1. trigonal lanthanum platinum palladium silicide (LaPt2PdSi2) in P-3m1, #164: DFT-PBEsol density of states within about 0.2 eV of the Fermi energy 0.423 states/eV per atom, Voigt–Reuss–Hill shear modulus 51.40 GPa, Hill Young's modulus E_H 138.4 GPa, c11 258.1 GPa, c12 141.3 GPa, c13 102.2 GPa
2. orthorhombic titanium gallium silicide (TiGaSi) in Cmcm, #63: DFT-HSE06 density of states within about 0.2 eV of the Fermi energy 0.340 states/eV per atom
3. orthorhombic TiMoPtCu intermetallic in Pmmm, #47: DFT-HSE06 density of states within about 0.2 eV of the Fermi energy 0.505 states/eV per atom, avg. Fermi velocity v_F 5.082 10⁵ m/s
4. orthorhombic barium scandium oxide (Ba2ScO3) in Immm, #71: DFT-r2SCAN density of states within about 0.2 eV of the Fermi energy 0.122 states/eV per atom
5. rhombohedral InGa4AsSb4 in R3m, #160: SCAN density of states within about 0.2 eV of the Fermi energy 0.040 states/eV per atom
6. ZnLi3 in I4/mmm, on the lattice of ZnAl3: DFT (LDA) density of states within about 0.2 eV of the Fermi energy 0.382 states/eV per atom, avg. Fermi velocity v_F 8.350 10⁵ m/s
7. B27 TiSi, (100) biaxial strain, ε_∥ = +1.6%, ε_⊥ = 0: SCAN density of states within about 0.2 eV of the Fermi energy 0.287 states/eV per atom, E_strained − E_unstrained 8.171 meV atom⁻¹, mean in-plane stress σ_∥ (positive = tensile) 5.978 GPa
8. Ag2BC2 in I4/mmm, on the lattice of Mg2BC2: DFT-HSE06 density of states within about 0.2 eV of the Fermi energy 0.349 states/eV per atom